DFT results

crystal & space group & method & result \\
\hline
rhombohedral Rh$_{9}$Cr$_{2}$W & #160 & r²SCAN & magnetic moment on the tungsten atom 0.03 μ_B \\
rhombohedral USc$_{3}$K$_{4}$S$_{8}$ & #166 & r²SCAN & magnetic moment on the scandium atom 0.07 μ_B; magnetic moment on the uranium atom 2.35 μ_B \\